DFT results

amorphous In-Ga-Zn oxide (In:Ga:Zn = 2:1:2), Zn atom (bonded to 4 O; 2.43 Å from the defect) at interstitial H (charge -1; as a hydroxyl; nearest metals Zn at 2.4 Å, In at 2.5 Å, Zn at 2.7 Å, In at 2.9 Å and In at 3.0 Å)
functional: DFT-r2SCAN
remark: not checked against measurements; a learned potential made the glass; it may ionize in a larger cell; metals trap two of the electrons, and in HSE06 such forms are almost never as stable as charge +1; without the cell's charged background, about 0.2 eV higher per unit of positive charge; with the core hole its sign may differ
Zn 1s binding energy shift without final-state effects, relative to the Zn average in the defect-free film: 0.24 eV
initial-state zinc 1s core-electron binding energy minus that of the same atom without the defect: 0.35 eV

clean m-HfO2(-111), Sn atom (bonded to 4 N, and to 2 O of the surface) of intact adsorbed Sn(NMe2)4, coverage = 0.76/nm2
functional: PBEsol ΔSCF on r²SCAN+rVV10 geometries
remark: not checked against measurements
Sn 3d5/2 CLS relative to Sn with 4 N neighbors in gaseous Sn(N(CH3)2)4: -0.44 eV

HF-induced cleavage of the Si-C bond of SiF3-CH2F in water (cluster model of an as-deposited or plasma-treated low-k film), 3 additional explicit H₂O, etchant at 1 mol L⁻¹, associative reaction path
functional: ωB97M-V/SMD//B3LYP-D4
remark: this method missed its lab check
ΔE‡_elec(gas) contribution to ΔG‡ (25 °C): 199.7 kJ mol⁻¹
continuum solvation component of the Gibbs free energy barrier at 25 °C: -74.1 kJ mol⁻¹
ΔZPE term of the free-energy barrier ΔG‡ at 25 °C: -5.8 kJ mol⁻¹
thermal enthalpy correction to ΔG‡ (excluding ZPE) at 25 °C: -4.0 kJ mol⁻¹
−TΔS‡ at 25 °C: 10.7 kJ mol⁻¹

dissociation of adsorbed SiBr3N(CH3)2 into adsorbed SiBr2N(CH3)2 and adsorbed Br on the Si-terminated (021) surface of ZrSi2 (c < a < b setting)
functional: r²SCAN+rVV10//rev-vdW-DF2
remark: not checked against measurements
reaction energy with each species adsorbed separately: -1.71 eV

Si0.5Ge0.5(100)-2×1 with 1 ML of Cl (one on every dimer atom), F atom (bonded to Si of the surface) of reacted XeF2 (split into Xe (with no bond to the surface), F (on Ge and Si) and F (on Si)), coverage = 0.82/nm2
functional: r²SCAN on r²SCAN+rVV10 geometries
remark: one random arrangement of the alloy; other products may be lower
ground-state partial charge on F from Bader analysis: -0.86 e
Q_Bader of F (final state, incl. core-hole charge): -0.07 e
ΔN_Bader of the adsorbate (core-hole state minus ground state, overestimates charge transfer): 0.20

non-crystalline In–Ga–Zn oxide with [In]:[Ga]:[Zn] = 5:1:6, Zn atom (bonded to 3 O; to 4 O without the defect; 1.85 Å from the defect) at an O vacancy with one H 2.7 Å away (charge -1; as H on metal; the missing O was bonded to 2 In and 2 Zn; the metals nearest to the vacant site are In at 1.7 Å, Zn at 1.9 Å, In at 2.0 Å, Zn at 2.7 Å and Ga at 3.6 Å)
functional: HSE06 on r²SCAN geometries
remark: such values missed their lab check; a learned potential made the glass; it may ionize in a larger cell; metals trap two of the electrons, and in HSE06 such forms are almost never as stable as charge +1
⁶⁷Zn C_Q: -20.1 MHz

non-crystalline In–Ga–Zn oxide with [In]:[Ga]:[Zn] = 2:3:1, Zn atom (bonded to 4 O; 1.75 Å from the defect) at an O vacancy with one H 4.2 Å away (charge -1; as H on metal; the missing O was bonded to 2 In and 2 Ga; the metals nearest to the vacant site are In at 1.6 Å, Zn at 1.8 Å, Ga at 1.9 Å, Ga at 3.1 Å and Ga at 3.6 Å)
functional: DFT-r2SCAN
remark: such values missed their lab check; a learned potential made the glass; it may ionize in a larger cell; metals trap two of the electrons, and in HSE06 such forms are almost never as stable as charge +1
⁶⁷Zn C_Q: -15.2 MHz
EFG asymmetry parameter η: 0.36

one Sc atom on a free-standing octahedral (1T) PtS2 monolayer missing one S atom from its upper face
functional: r²SCAN+rVV10
remark: not checked against measurements; at its deepest site the atom has taken the place of one Pt, which it pushed off; a lower state that displaces an atom of the sheet isn't counted
through-sheet diffusion barrier from the deepest site: 2.00 eV

V_O defect in the vicinity of the interface between Al2O3 and the As-terminated (001) surface of In0.5Ga0.5As, located 5.2 Å into the amorphous Al2O3 film from interface 1, the upper As-terminated (001) In0.5Ga0.5As surface, bonded to 3 Al atoms
functional: HISS
remark: one site in one model; one charge is only metastable; the glass itself may hold the carrier; not converged with the cell's size; a lower structure may be missing; the same calculation in HSE06 missed its lab check
trap energy E_T − E_V for the +2/+1 transition, with respect to the In0.5Ga0.5As valence band: 1.17 eV
trap energy E_T − E_V for the +2/0 transition, with respect to the In0.5Ga0.5As valence band: 1.10 eV

a bilayer of ZrSSe (Se-Zr-S from the bottom) on PtSe2 in AbC CbA stacking, sites lettered from the bottom, anions in capitals, strained to a common lattice
functional: DFT (LDA)
remark: not checked against measurements; rough, as the gap is nearly or fully closed
stacking energy ΔE_stack relative to the AbC AcB registry: 71.75 meV per unit cell
interlayer distance between facing atomic planes: 3.546 Å
Δφ (electrostatic potential in vacuum, above minus below): -184.6 mV

the reaction Ru(chd)(CO)3* → Ru(CO)3* + chd* on Al-terminated RuAl(100) precovered with 1.9 CH3CH(CH2)CH3 per nm², 1.61 nm² cell, chd: 1,3-cyclohexadiene
functional: optB88-vdW//rev-vdW-DF2
remark: the same calculation in rev-vdW-DF2 missed its lab check on clean surfaces' barriers; a lower path may have been missed; any barrier to entering the layer is left out; DFT didn't follow the whole path
E_TS − E(gas-phase reactant): -1.12 eV

hydroxylated h-La2O3(0001) (10.0 OH nm⁻²), band of the antisymmetric La-O stretch of O bonded to three La and Si (mixed with the skeletal bend at Si bonded to three C and O; skeletal bend at La bonded to six O; one mode per cell) at the reacting site after the step O-H* + SiMe3(NMe2) → O-SiMe3* + HNMe2, 1.2 nm² surface cell
functional: DFT-PBEsol
remark: not checked against measurements; one of several forms of this termination; the product may have lower forms; less sure, as it couples to atoms that were held
out-of-plane IR intensity per cell: 0.0 km/mol

Si3N4 on the polar faces of Al0.25Ga0.75N, Al atom (bonded to 4 N at 1.88 to 1.91 Å; 4.5 Å from the defect's centre; 5.8 Å into the Al0.25Ga0.75N from the interface at the metal face (0001) of Al0.25Ga0.75N) at interstitial H (charge +1; 3.9 Å into the Al0.25Ga0.75N from the interface at the metal face (0001) of Al0.25Ga0.75N) in a stack
functional: r²SCAN ΔSCF on HSE06 geometries
remark: atoms' shifts narrowly missed their lab check; one small model of the interface; the frozen core made Al's shifts 12% off in test molecules
shift in the aluminum 2p core-electron binding energy from its mean inside the pristine Al0.25Ga0.75N: 0.25 eV

polar orthorhombic (Pca21) HfO2 with Mg on 6.25% of the cation sites and compensating vacancies on 3.12% of the O sites, (111) film at -2% biaxial strain, one quasi-random Hf30Mg2O62 cell, uniform polarization reversal with the polar and spacer layers swapping roles
functional: r²SCAN+rVV10
remark: this method missed its lab check; real films switch at far lower fields
intrinsic coercive field from the maximum slope of the switching path, forward: 10.8 MV/cm
ideal coercive field from the steepest point of the switching energy profile, backward: 4.2 MV/cm

ZnTe:Br (F-43m, N_Br = 2.8×10²⁰ cm⁻³, 1.56% of Te sites), periodically arranged neutral dopants, cell fixed to the undoped r2SCAN+rVV10 one
functional: DFT-r2SCAN
remark: not checked against measurements
shift of the Fermi level relative to the conduction band edge due to spin-orbit coupling (rigid-band undoped host, same electron count): -0.003 eV

zinc-blende GaAs (space group F-43m), Au on Ga's site, net spin 2 μB at charge 0 and 1 μB at charge -1
functional: HISS
remark: the spin is unsure; from an extrapolated curve; such barriers missed their lab check, and real ones can be far lower
electron capture barrier E_b (classical, CCD, initial charge state q = 0): 2.01 eV
hole capture barrier E_b (classical, CCD, initial charge state q = -1): 0.25 eV

Aurivillius-phase SBT (space group Cmc21), Si_Bi center
functional: DFT-HSE06
remark: not checked against measurements
highest stable charge q: 1 e
lowest stable charge state: 0.00 e

free-standing fluorite (Fm-3m) CeO2(111) slab with 5 cation layers, double-sided NH3 adsorption, 3 per side per 51 Å² cell
functional: r²SCAN+rVV10
remark: not checked against measurements
CN_eff (cation layer 1 from the surface, two-face average): 7.3
CN_eff (cation layer 2 from the surface, two-face average): 8.0
CN_eff (cation layer 3 from the surface, two-face average): 8.0

single S adatom on the bare W termination of WC(0001)
functional: r²SCAN+rVV10
nearest-neighbour distance to W at the preferred adsorption site: 2.42 Å
vertical adatom height in the most favourable adsorption site, referenced to the clean surface's outermost atom: 1.72 Å
net atomic charge from Bader analysis at the most stable site: -0.89 e
size of the adatom's Hirshfeld spin moment at its lowest-energy binding site: 0.00 μ_B

Sn interface diffusion at the Cu(111) ∥ Ti(0001) CSL interface, CSL-type match of 4:3 surface cells, in-plane rotation 30°, Ti strain -0.6% and -0.6%
functional: DFT-r2SCAN
remark: this method missed its lab check; an idealized interface
segregation energy from the energetically most favorable site in bulk copper (negative if exothermic): -0.25 eV

In-Zn-O in the amorphous phase (In:Zn at. ratio 5:1), O atom (bonded to 3 In and 1 Zn; 2.79 Å from the defect) at interstitial H (charge -1; as a hydroxyl; nearest metals Zn at 2.5 Å, In at 2.7 Å, In at 2.9 Å, In at 2.9 Å and In at 3.1 Å)
functional: DFT-r2SCAN
remark: such values missed their lab check; a learned potential made the glass; it may ionize in a larger cell; metals trap two of the electrons, and in HSE06 such forms are almost never as stable as charge +1; includes a lasting rearrangement of the glass
C_Q(¹⁷O): 3.12 MHz
EFG asymmetry parameter η: 0.60

AlAs (F-43m) with Te on 6.25% of the As sites (1.4×10²¹ cm⁻³), periodic array of neutral dopants, at the undoped r2SCAN lattice, no spin-orbit coupling
functional: TASK on r²SCAN geometries
remark: the same calculation in HSE06 missed its lab check
calculated dopant-induced band-gap change ΔE_g between host-derived band edges: -0.063 eV

bare zinc-blende ZnS(110), etch step CH2F2(g) → CH2F (on 1 S) + F (on 1 Zn) (CH2F2 breaking its C-F bond), 1.22 nm² cell
functional: ωB97M-V//r²SCAN+rVV10
remark: not checked against measurements
reactant adsorption energy before reaction (negative means binding): -0.41 eV
E(product) − E(separated reactants): 0.14 eV

gas-phase protolysis Rh(C2H4)2(acac) + HBr → Rh(C2H4)2Br + Hacac, Hacac: acetylacetone (enol), acac: acetylacetonate
functional: ωB97M-V//ωB97X-D3(BJ)
remark: this method missed its lab check on transition metals' reaction enthalpies
ΔH_r(T = 298 K): 41.9 kJ mol⁻¹
reaction Gibbs free energy (T = 100 °C, p = 1 bar): 21.0 kJ mol⁻¹
reaction Gibbs free energy (T = 200 °C, p = 1 bar): 15.4 kJ mol⁻¹
reaction Gibbs free energy (T = 300 °C, p = 1 bar): 9.9 kJ mol⁻¹
reaction Gibbs free energy (T = 400 °C, p = 1 bar): 4.6 kJ mol⁻¹